Calculated properties

[r²SCAN] low-density a-InGaZnO4 model with ρ = 5.53 g·cm⁻³, Zn atom (neighbours O at 1.99, 2.00, 2.09, 2.11 and 2.11 Å; nearest metal Zn at 3.01 Å; 6.3 Å from the defect) at an O vacancy (charge +1; the missing O was bonded to 3 In and 1 Ga; nearest metals Ga at 2.2 Å, In at 2.3 Å, In at 2.4 Å, In at 2.8 Å and In at 3.0 Å) (remark: not checked against measurements; a learned potential made the glass; the isotropic part lacks core polarization; this form is never the stable one in HSE06): ⁶⁷Zn isotropic hf coupling = 7.6 MHz, zinc-67 principal hyperfine parameter A of smallest magnitude = 4.8 MHz, ⁶⁷Zn hyperfine tensor eigenvalue of second-largest magnitude = 7.4 MHz, largest-magnitude ⁶⁷Zn A-tensor principal component = 10.6 MHz
[r²SCAN+rVV10] amorphous SiO2 with 4.1 Si-CH3 per nm², reaction HfCl4 → HfCl3* + Cl* (opening one of the surface's Si-O bonds), 1.45 nm² cell (remark: this method missed its lab check on barriers; an unconfirmed saddle; may include the release of crowding strain; one patch of a glass that a learned potential made; the slab may have a lower form): activation energy from the adsorbed state = 1.92 eV, ΔE‡ relative to the separated reactants = 0.98 eV